Calculated properties

Au7AgIn2Sn2 (#12), Sn-site Ge (Ge_Sn), substituted fraction x = 1/4
functional: HSE06
D(E) averaged from about 0.4 eV below to about 0.4 eV above E_F: 0.300 states/eV per atom

Ti4RuAlN2 (#187), (11-20) facet, 5.9 Å slab
functional: r²SCAN
vacuum work function: 3.4 eV

Cu3In (#194)
functional: TM
spectral reflectance at 589 nm: 64.97 %
refractive index n (λ = 589 nm): 0.864
absorption index k at 589 nm: 2.528
refractive index n (λ = 193 nm): 1.131
absorption index k at 193 nm: 1.827

Nb5Ru6Pt (Immm)
functional: PBEsol
incompressibility: 261 GPa

SrCa3Au2O4Cl2 (Pm)
functional: SevenNet-l3i5 (machine-learned potential)
incompressibility: 58 GPa

Pb4CdS3Se2 (#160)
functional: r²SCAN
hole effective mass (harmonic mean over directions): 0.246 m_e

LiZrRhPb (#216), (110) facet, 9.2 Å slab
functional: HISS+SOC
calculated lowest direct band-gap energy E_dir: 0.266 eV

CsK2At3 (#164), (10-10) facet, 18.1 Å slab
functional: r2SCAN+rVV10
surface energy σ: 0.3 J/m^2